According to optB88-vdW//r2SCAN+rVV10, hexanethiol adsorbed on amorphous HfO2 with 6.7 OH per nm² (1.19 nm² cell) (remark: not checked against measurements; one patch of a glass that a learned potential made) has a molecular adsorption energy, E(surface + molecule) − E(surface) − E(molecule) of -1.37 eV.

At the r2SCAN+rVV10 level, HfCl4 adsorbed on a full inhibitor layer of aniline (bound by aniline + OH* → C6H6N* + H2O; 2.7 per nm²), less one molecule per cell, on amorphous TiO2 surface with an OH density of 4.1 nm⁻² (1.46 nm² of surface per supercell) (remark: not checked against measurements; one patch of a glass that a learned potential made) shows a molecular adsorption energy, E(surface + molecule) − E(surface) − E(molecule) of -2.39 eV.

At the RPBE//r2SCAN+rVV10 level, butanal adsorbed on TiN(111) + 1 ML O (next-layer N sites) + 1/3 ML H (on O) (0.93 nm² of surface per supercell) (remark: not checked against measurements) shows a molecular adsorption energy, E(surface + molecule) − E(surface) − E(molecule) of 0.11 eV.

At the optB88-vdW//r2SCAN+rVV10 level, tricarbonyl(2,3-dimethylbutadiene)ruthenium adsorbed on a full inhibitor layer of acetic acid (bound by AcOH → C2H3O2* + ½ H2; 6.7 per nm²) on clean Cu(111) surface (1.48 nm² of surface per supercell) (remark: not checked against measurements) shows a molecular adsorption energy, E(surface + molecule) − E(surface) − E(molecule) of -0.56 eV.

At the rev-vdW-DF2//r2SCAN+rVV10 level, dimethylbis(methylcyclopentadienyl)hafnium adsorbed on clean W(110) surface (1.13 nm² of surface per supercell) (remark: this method missed its lab check on desorption; crowded by its periodic images; the adsorbed molecule has a nearly broken bond) shows a molecular adsorption energy, E(surface + molecule) − E(surface) − E(molecule) of -2.25 eV.

At the rev-vdW-DF2//r2SCAN+rVV10 level, HfCl4 adsorbed on a full inhibitor layer of butanethiol (bound by BuSH + OH* → C4H9S* + H2O; 3.1 per nm²), less one molecule per cell, on amorphous Ta2O5 surface with an OH density of 4.7 nm⁻² (1.27 nm² of surface per supercell) (remark: not checked against measurements; includes a rearrangement of the surface; one patch of a glass that a learned potential made; the slab has a lower form) shows a molecular adsorption energy, E(surface + molecule) − E(surface) − E(molecule) of -1.57 eV.

At the HSE06-D3(BJ)//r2SCAN+rVV10 level, (cyclopentadienyl)tris(dimethylamido)hafnium adsorbed on a full inhibitor layer of CF3COOH (bound by CF3COOH + NH2* → C2O2F3* + NH3; 3.4 per nm²), less one molecule per cell, on amorphous Si3N4, surface groups: 4.3 NH2/nm² + 4.3 NH/nm² (1.16 nm² of surface per supercell) (remark: not checked against measurements; one patch of a glass that a learned potential made; the slab has a lower form) shows a molecular adsorption energy, E(surface + molecule) − E(surface) − E(molecule) of -0.94 eV.

At the optB88-vdW//r2SCAN+rVV10 level, bis(cyclopentadienyl)cobalt adsorbed on a full inhibitor layer of bis(dimethylamino)dimethylsilane (bound by SiMe2(NMe2)2 + H* → SiC4H12N* + C2H7N; 0.7 per nm²) on model SiOCH: methylated a-SiO2, 2.8 Si-CH3 nm⁻², 1.4 OH nm⁻² (1.45 nm² of surface per supercell) (remark: not checked against measurements; one patch of a glass that a learned potential made; the slab may have a lower form) shows a molecular adsorption energy, E(surface + molecule) − E(surface) − E(molecule) of -0.81 eV.

According to rev-vdW-DF2//r2SCAN+rVV10, (dimethylamino)dimethyl(octyl)silane adsorbed on clean Mo(110) surface (1.54 nm² of surface per supercell) (remark: this method missed its lab check on desorption; crowded by its periodic images) has a molecular adsorption energy, E(surface + molecule) − E(surface) − E(molecule) of -1.81 eV.

At the rev-vdW-DF2//r2SCAN+rVV10 level, MoO2Cl2 adsorbed on a full inhibitor layer of (dimethylamino)trimethylsilane (bound by SiMe3(NMe2) + H* → SiC3H9* + C2H7N; 3.0 per nm²), less one molecule per cell, on hydroxylated m-ZrO2(-111) with 4.5 × 10¹⁴ bridging OH/cm² (1.33 nm² of surface per supercell) (remark: not checked against measurements; includes a rearrangement of the surface) shows a molecular adsorption energy, E(surface + molecule) − E(surface) − E(molecule) of -1.67 eV.

At the rev-vdW-DF2//r2SCAN+rVV10 level, tetrakis(tert-butoxo)hafnium adsorbed on a full inhibitor layer of butanal (bound by butanal → C4H7O* + ½ H2; 3.8 per nm²), less one molecule per cell, on clean Ru(0001) surface (1.57 nm² of surface per supercell) (remark: not checked against measurements; the inhibitors move aside, over an unknown barrier) shows a molecular adsorption energy, E(surface + molecule) − E(surface) − E(molecule) of -1.00 eV.

According to r2SCAN+rVV10, SiH3Cl adsorbed on clean p(2×2)-reconstructed Si0.5Ge0.5(100) surface with asymmetric dimers (1.22 nm² of surface per supercell) (remark: not checked against measurements; one random arrangement of the alloy) has a molecular adsorption energy, E(surface + molecule) − E(surface) − E(molecule) of -0.47 eV.

At the rev-vdW-DF2//r2SCAN+rVV10 level, ethanol adsorbed on amorphous MoO3 with 4.1 OH/nm² (model of the native oxide on Mo) (1.46 nm² of surface per supercell) (remark: not checked against measurements; one patch of a glass that a learned potential made) shows a molecular adsorption energy, E(surface + molecule) − E(surface) − E(molecule) of -1.10 eV.

According to rev-vdW-DF2//r2SCAN+rVV10, butanal adsorbed on clean TiSi2(001) with the C54 structure (1.57 nm² of surface per supercell) (remark: not checked against measurements; the adsorbed molecule has a nearly broken bond; the slab has a lower form) has a molecular adsorption energy, E(surface + molecule) − E(surface) − E(molecule) of -2.27 eV.

At the RPBE//r2SCAN+rVV10 level, HfI4 adsorbed on clean Co(0001) surface (0.84 nm² of surface per supercell) (remark: not checked against measurements) shows a molecular adsorption energy, E(surface + molecule) − E(surface) − E(molecule) of -1.44 eV.

According to optB88-vdW//r2SCAN+rVV10, BCl3 adsorbed on clean Si(100)-p(2×2) with buckled dimers (1.18 nm² of surface per supercell) (remark: not checked against measurements) has a molecular adsorption energy, E(surface + molecule) − E(surface) − E(molecule) of -1.11 eV.

At the ωB97M-V//r2SCAN+rVV10 level, MoO2Cl2 adsorbed on a full inhibitor layer of (dimethylamino)trimethylsilane (bound by SiMe3(NMe2) + H* → SiC3H9* + C2H7N; 2.7 per nm²) on amorphous Al2O3 surface with an OH density of 7.2 nm⁻² (1.11 nm² of surface per supercell) (remark: not checked against measurements; one patch of a glass that a learned potential made; the slab has a lower form) shows a molecular adsorption energy, E(surface + molecule) − E(surface) − E(molecule) of -0.69 eV.